* Zr₄Zn₂O (space group No. 227): r2SCAN second-largest principal plasma energy ħω_p as a fraction of the largest 1, solar absorptance of a flat surface 44 %, visible light transmittance of a film 10 nm thick 23 %, LSPR quality factor −ε′/ε″ (λ = 633 nm) 0.00, reflectance (633 nm) 49 %, 633 nm reflectivity contrast between light polarizations 0 points